Q: What does PBE give for TiNiCuZn in P4mm?
A: The lattice constant a is 3.050 Å, the c lattice constant is 5.811 Å, the D_calc is 7.234 g/cm3, the mean nearest-neighbour (NN) spacing is 2.541 Å and the min. internuclear distance is 2.495 Å.